Formula & Case & Functional & Remark & Result \\
\hline
interface model of monoclinic HfO2(001) on a-SiO2 & O atom (bonded to 3 Hf at 2.02 to 2.09 Å; 2.5 Å from the defect's centre; 3.3 Å into the monoclinic HfO2 from the interface) at an O vacancy (charge -1; spin moment 1 μB; 2.5 Å into the monoclinic HfO2 from the interface) in a stack & r2SCAN ΔSCF on HSE06 geometries & atoms' shifts narrowly missed their lab check; one small model of the interface; the mean of any spin-split line & O 1s core-level shift relative to the same atom in the defect-free structure -0.32 eV \\
amorphous InGaZnO_x (In/Ga/Zn molar ratio 2/1/2) & O atom (of a hydroxyl; neighbours Zn at 2.04 Å (which has 5 O), Zn at 2.08 Å (4 O), In at 2.26 Å (5 O); H at 0.989 Å; 0.99 Å from the defect) at interstitial H (charge -1; as a hydroxyl; nearest metals Zn at 2.4 Å, Zn at 2.5 Å, In at 2.7 Å, In at 2.9 Å and In at 3.0 Å) & LAK ΔSCF on r2SCAN geometries & a learned potential made the glass; it may ionize in a larger cell; metals trap two of the electrons, and in HSE06 such forms are almost never as stable as charge +1; includes a lasting rearrangement of the glass; without the cell's charged background, about 0.2 eV higher per unit of positive charge & O 1s core-level binding energy shift relative to the O average in the defect-free film 0.71 eV \\